First-principles data

Compound & Space group & Theory & Result \\
\hline
tetragonal RhFeCaAs2 & I-4m2, #119 & DFT (r2SCAN) & principal component of the electric field gradient at the calcium site -1.12 ×10²¹ V/m²; EFG asymmetry parameter η at the Ca site 0.12; absolute value of eQV_zz/h at the calcium nucleus 1.11 MHz; highest zero-field quadrupole resonance frequency of the Ca nuclei 0.237 MHz; principal component of the electric field gradient at the iron site 3.36 ×10²¹ V/m²; EFG asymmetry parameter η at the Fe site 0.06 \\
cubic Ni4YLa & F-43m, #216 & DFT (r2SCAN) & principal component of the electric field gradient at the lanthanum site 0.00 ×10²¹ V/m²; principal component of the electric field gradient at the yttrium site 0.00 ×10²¹ V/m²; principal component of the electric field gradient at the nickel site -3.13 ×10²¹ V/m²; EFG asymmetry parameter η at the Ni site 0.00; absolute value of eQV_zz/h at the nickel nucleus 12.2 MHz; highest zero-field quadrupole resonance frequency of the Ni nuclei 6.12 MHz \\